Mn<sub>2</sub>Pd<sub>2</sub>Sr<sub>2</sub>Si<sub>3</sub>Ge [C2] by DFT (PBEsol) => energy relative to the composition-weighted average of SrPdMnGe<sub>2</sub> and SrPdMnSi<sub>2</sub> in their I-4m2 forms 0.313 meV/atom, Poisson's ratio (Hill) 0.252, isotropic aggregate V<sub>P</sub> 4.960 km s⁻¹, polycrystalline transverse sound velocity 2.857 km s⁻¹, elastic-constant Debye temperature T<sub>D</sub> 360.4 K